Calculated properties

FeIr<sub>3</sub> (Pmmn) by r²SCAN => calculated E<sub>gap</sub> with SO coupling 0.00 eV
hexagonal Yb<sub>2</sub>Fe<sub>17</sub> by r²SCAN => calculated E<sub>gap</sub> with SO coupling 0.00 eV
La4ScTe7 (Cm) by r2SCAN+rVV10 => calculated E<sub>gap</sub> with SO coupling 0.00 eV
AcMg<sub>2</sub>Ag (Cmcm) by r²SCAN => calculated E<sub>gap</sub> with SO coupling 0.00 eV
TaRuAs (P-6m2) by HSE06 => calculated E<sub>gap</sub> with SO coupling 0.00 eV
Ti<sub>5</sub>Ir<sub>4</sub>Pd (P4/mmm) by r²SCAN => calculated E<sub>gap</sub> with SO coupling 0.00 eV
LaTiPt<sub>2</sub>Zn (I-4m2) by r²SCAN => calculated E<sub>gap</sub> with SO coupling 0.00 eV
Rb2Tl2Te3 (C2/m) by r2SCAN+rVV10 => calculated E<sub>gap</sub> with SO coupling 0.00 eV
TaNb2Rh (Ama2) by r²SCAN => calculated E<sub>gap</sub> with SO coupling 0.00 eV
Mg<sub>6</sub>Pt<sub>2</sub>Ag (P-3m1) by r²SCAN => calculated E<sub>gap</sub> with SO coupling 0.00 eV
Mg<sub>3</sub>In<sub>2</sub>Sn<sub>3</sub> (C2) by r²SCAN => calculated E<sub>gap</sub> with SO coupling 0.00 eV
Sr<sub>2</sub>Pt<sub>2</sub>Sb (C2/c) by r2SCAN+rVV10 => calculated E<sub>gap</sub> with SO coupling 0.00 eV